First-principles data

With LAK on r2SCAN geometries, we obtain for a Ga atom (bonded to 4 O at 1.84 to 1.87 Å) (the 2nd highest in coupling of 3 such) in amorphous InGaZnO4 (undefected host, quenched structure no. 8) (remark: such values missed their lab check; a learned potential made the glass) a C_Q (e²qQ/h) of ⁷¹Ga of 9.9 MHz.